With r2SCAN, we obtain for hexagonal PdAg(11-20) surface (P-6m2) (7.0-Å-thick slab) a surface energy γ of 1.42 J m⁻².